- MnFe$_2$Ni$_3$ (P4/mmm, #123), substitutional copper on the nickel site (site 3 of 4), x_Cu = 16.7%: PBEsol+DMFT largest lasting moment of a d shell in the paramagnet 2.398 μB, largest instantaneous moment of a d shell 2.909 μB
- Mn$_6$Co$_5$Ge (Cmmm, #65), (010) surface plane, d$_{slab}$ = 6.0 Å: PBEsol+DMFT largest lasting moment of a d shell in the paramagnet 3.605 μB, largest instantaneous moment of a d shell 3.744 μB
- CoAg (P$\bar{3}$m1, #164), substitutional cadmium on the silver site, substituted fraction x = 1/18: PBEsol+DMFT largest lasting moment of a d shell in the paramagnet 1.053 μB, largest instantaneous moment of a d shell 1.697 μB
- NbCoAs (Pnma, #62), (010) surface plane, d$_{slab}$ = 3.7 Å: PBEsol+DMFT largest lasting moment of a d shell in the paramagnet 0.140 μB, largest instantaneous moment of a d shell 1.742 μB
- CuMn$_4$GaSe$_8$ (I$\bar{4}$m2, #119): PBEsol+DMFT largest lasting moment of a d shell in the paramagnet 3.692 μB, largest instantaneous moment of a d shell 3.854 μB
- NiAuSn$_2$ (Pmmn, #59): PBEsol+DMFT largest lasting moment of a d shell in the paramagnet 0.052 μB, largest instantaneous moment of a d shell 0.950 μB, mass enhancement of the quasiparticles 1.105
- IrRhZnAl (F$\bar{4}$3m, #216): PBEsol+DMFT largest lasting moment of a d shell in the paramagnet 0.044 μB, largest instantaneous moment of a d shell 1.105 μB, mass enhancement of the quasiparticles 1.044
- tau-MnAl (P4/mmm, #123), substitutional niobium on the aluminum site, x_Nb = 12.5%: PBEsol+DMFT largest lasting moment of a d shell in the paramagnet 2.313 μB, largest instantaneous moment of a d shell 2.838 μB
- WAlO$_4$ (C2/m, #12), substitutional cobalt on the aluminum site, x_Co = 25%: PBEsol+DMFT largest lasting moment of a d shell in the paramagnet 2.690 μB, largest instantaneous moment of a d shell 2.757 μB
- Fe3Ni4Ga (Fmmm): PBEsol+DMFT largest lasting moment of a d shell in the paramagnet 2.150 μB, largest instantaneous moment of a d shell 2.537 μB
- pseudowollastonite-type SrSiO$_3$, substitutional copper on the silicon site (site 2 of 2), substituted fraction x = 1/6: PBEsol+DMFT largest lasting moment of a d shell in the paramagnet 0.178 μB, largest instantaneous moment of a d shell 0.824 μB
- MnRhCoZn (F$\bar{4}$3m, #216): PBEsol+DMFT largest lasting moment of a d shell in the paramagnet 3.520 μB, largest instantaneous moment of a d shell 3.691 μB